binary-encounter-Bethe (BEB) theory on G0W0 levels//ωB97X-D3(BJ) gives gaseous GeH2(OH2) (name: aquadihydridogermanium) (remark: this method missed its lab check) a maximum total EI cross section of 7.76 Å².